Crystal  Space group  Case  Theory  Result
tetragonal Li2BaSnS4  #121  -  DD-RSH-CAM with spin-orbit coupling  theoretical excess of the smallest direct bandgap over the fundamental bandgap at the DD-RSH-CAM level 0.00 eV
MgS  F-43m  (110) surface, atoms: as cut  r2SCAN  semilocal ionization energy 5.71 eV; χ (semilocal DFT) 1.54 eV